{"compound": "tetragonal CrWCN", "space_group": "I-4m2", "method": "DFT-PBEsol", "total magnetic moment per atom [μB per atom]": 0.5}